Simulation summary

At the RPBE ΔSCF on r²SCAN+rVV10 geometries level, a Cl atom (bonded to 4 Cu of the surface) of reacted Si2Cl6 (split into Cl5Si2 (on Cu) and Cl (on Cu)) on clean (100) surface of copper (at a coverage of 0.99/nm²) (remark: its lab check passed, but had no case like this; other products may be lower) shows an EB(Cl 2p3/2) (EF = 0, calibrated to one experimental line) of 198.71 eV.

At the PBEsol on HSE06 geometries level, a nearest-neighbor Cr_i–Zn_Si pair in diamond cubic silicon (charge 0, spin 2, about Cs symmetry, nucleus: Cr with 1 Zn at 2.45 Å and 9 Si at 2.54 to 2.84 Å, part of the defect and with the most spin) shows a Voronoi atomic spin population ρ of 2.936 electrons.

At the RPBE on r²SCAN geometries level, Pd diffusing by the vacancy mechanism in divanadium nitride (V2N) in P-31m (occupying the V lattice site, associated with a missing V atom) (remark: not checked against measurements) shows a binding energy of the solute–vacancy pair (positive values mean binding) of 0.40 eV.

At the rev-vdW-DF2 level, the band of the Si-O stretch of OH bonded to Si (mixed with the bend of OH bonded to Si; motion of the slab's own bonds; the lower in wavenumber of 2 such; one mode per cell) at the reacting site after the step O-H* + O-Ru(EtCp)* → (O)2Ru* + EtCpH (earlier: Ru(EtCp)(dmpd) binds at O-H and loses dmpd as Hdmpd; dmpd = 2,4-dimethylpentadienyl) on a-SiO2 terminated by OH at an areal density of 4.1 nm⁻² (1.5 nm² surface cell) (remark: one small patch, and a learned potential made the glass; the product may have lower forms) shows a mean internuclear distance r of the bonds taking part in the stretch of 1.682 Å.

According to r2SCAN, K_i in c-boron nitride (remark: this charge state isn't settled) has a nearest-neighbour K–B distance, charge state -1 of 1.77 Å.

At the r²SCAN ΔSCF level, an In atom (with a share of the trapped electrons; neighbours O at 2.13, 2.19, 2.21 and 2.39 Å; nearest metal Ga at 2.86 Å; 1.9 Å from the defect) at an O vacancy (charge 0; the missing O was bonded to 2 In and 1 Ga; nearest metals Ga at 1.6 Å, In at 1.9 Å, In at 2.6 Å, Ga at 3.1 Å and In at 3.6 Å) in amorphous In-Ga mixed oxide with a molar In-to-Ga ratio of 2:1 (remark: not checked against measurements; a learned potential made the glass) shows an In 3d binding energy relative to the average for indium in the defect-free film of -0.13 eV.

According to PBEsol on r²SCAN geometries, a single interstitial Rh atom in a-Ge2As3Se5 (q = 0, cell-to-cell mean) (remark: not checked against measurements; a learned potential made the glass; charge or spin leaves the guest in some cells; the guest binds to a flaw of the glass in some cells; the glass settles at the lowest site, which raises the barrier) has an Em for migration 10 Å away from the lowest-energy site of 1.60 eV.

According to PBEsol, rock-salt MgO with 2 Zr for Mg and 4 Li for Mg in 16 formula units (lowest arrangement found, stress-free, space group C2/m, pseudocubic axes a ≤ b ≤ c, single domain at 0 K and fixed strain) (remark: the same calculation in r2SCAN+rVV10 missed its lab check; r2SCAN+rVV10 misses the rise in permittivity seen in real (Be,Mg)O films) has a lowest eigenvalue of ε(0) of 13.8, a principal static dielectric constant ε2 (ε1 ≤ ε2 ≤ ε3) of 14.0 and a static relative permittivity εr (maximum principal value) of 15.1.

At the PBEsol on rescaled r²SCAN geometries level, a freestanding [110]-oriented nanowire, 1.02 nm in diameter, of tantalum mononitride (TaN) in Fm-3m (24 atoms per unit cell, composition Ta12N12, T = 300 K, transport along the wire axis) (remark: not checked against measurements) shows a Sharvin conductance at a Fermi-level offset of -0.2 eV of 5.94 G₀, a Sharvin conductance at a Fermi-level offset of -0.1 eV of 5.09 G₀, a Sharvin conductance at a Fermi-level offset of +0.1 eV of 5.13 G₀ and a Sharvin conductance at a Fermi-level offset of +0.2 eV of 6.64 G₀.

According to r²SCAN+rVV10 on rev-vdW-DF2 geometries, an ordered monolayer of the amine C8H19N (R-NH2 → RNH2*, R = octyl) on bare Ni(111) (3.85 molecules per nm², 1 per cell) (remark: not checked against measurements) has a SAM formation energy per molecule vs the unfunctionalized surface and gas-phase precursor (negative if exothermic) of -1.61 eV and a WF of the uncoated surface of 5.03 eV.

According to r²SCAN+rVV10, polar orthorhombic (Pca21) HfO2 with Y on 6.25% of the cation sites and compensating vacancies on 1.56% of the O sites (clamped to the polar phase's (111) plane at -1% biaxial strain, in its own lowest orientation, one quasi-random Hf30Y2O63 cell) has an effective coordination number (ECN) of Y of 6.4, a mean bond distance of Y to its bonded neighbours of 2.246 Å, an effective coordination number (ECN) of Hf of 6.7, a mean bond distance of Hf to its bonded neighbours of 2.123 Å, an effective coordination number (ECN) of O of 3.4 and a mean bond distance of O to its bonded neighbours of 2.127 Å.

According to TASK, substitutional Ga on the Si site near the interface of Si3N4 on the polar faces of Al0.25Ga0.75N (5.6 Å inside a-Si3N4, from interface 1, the metal face (0001) of Al0.25Ga0.75N against Si3N4, at a 4-fold N-coordinated site) (remark: one site in one model; includes a wider rearrangement of the stack; involves a charge at which the stack's own anions bond to each other; the same calculation in HSE06 missed its lab check) has an effective correlation energy U for defect charge q = 0 of 0.18 eV.

At the binary-encounter-Bethe (BEB) theory on G0W0 levels//ωB97X-D3(BJ) level, gaseous [AlI3]2 (name: aluminium triiodide dimer) (remark: not checked against measurements) shows a total ionisation cross section σ_ion for 10 eV electrons of 0.219 Å², a total ionisation cross section σ_ion for 12 eV electrons of 4.02 Å², a total ionisation cross section σ_ion for 15 eV electrons of 11.7 Å², a total ionisation cross section σ_ion for 20 eV electrons of 21.7 Å², a total ionisation cross section σ_ion for 30 eV electrons of 32.8 Å² and a total ionisation cross section σ_ion for 50 eV electrons of 38.2 Å².

According to LAK on r²SCAN geometries, an O atom (bonded to 1 Ga and 2 Zn; 3.24 Å from the defect) at interstitial H (charge +1; as a hydroxyl; nearest metals Zn at 2.4 Å, In at 2.5 Å, Zn at 2.5 Å, In at 2.6 Å and Zn at 2.7 Å) in amorphous phase of In-Ga-Zn-O with 1:1:4 cation stoichiometry (remark: such values missed their lab check; a learned potential made the glass; includes a lasting rearrangement of the glass) has a ¹⁷O quadrupole coupling C_Q (eQV_zz/h) of 4.48 MHz.

According to r2SCAN, Au on Zn's site in wurtzite ZnO in P63mc (charge +1, Au relaxed off the site) (remark: sensitive to a small gap between the defect's levels) has an Au self-force constant along the softest principal axis of 5.6 eV/Å², an on-site force constant of Au along the intermediate principal axis of 9.0 eV/Å² and an Au self-force constant along the stiffest principal axis of 29.8 eV/Å².

According to r²SCAN on HSE06 geometries, Ga on P's site in zinc-blende GaP in F-43m (charge -1, spin 1/2, about Cs symmetry, nucleus: Ga with 1 Ga at 2.35 Å and 3 P at 2.37 to 2.38 Å, 2.35 Å from the atom with the most spin) has a Voronoi atomic spin population ρ of 0.004 electrons.